First-principles data

Compound; System; Theory; Remark; Result
amorphous SiO2 with 4.1 Si-CH3 per nm²; F atom (bonded to C of the surface) of reacted XeF2 (split into Xe (with no bond to the surface), CH3F (with CH3 from the slab, with no bond to the surface) and F (on Si)), coverage 0.69 per nm²; r2SCAN ΔSCF on r2SCAN+rVV10 geometries; "its lab check passed, but had no case like this; one small patch, and a learned potential made the glass; other products may be lower"; F 1s XPS peak position on a binding-energy scale zeroed at the adsorbate-free surface's vacuum level and calibrated with one measured line 691.34 eV
clean Si(001)-(2×1) surface; band of the symmetric C-H stretch of CH3 bonded to Si (one mode per cell) at the reacting site after the step SiH3CH3(g) → SiH2CH3* + H* (at the two atoms of one dimer (bare Si and bare Ge)), 2.4 nm² surface cell; rev-vdW-DF2; the product may have lower forms; harmonic normal-mode frequency 2928 cm-1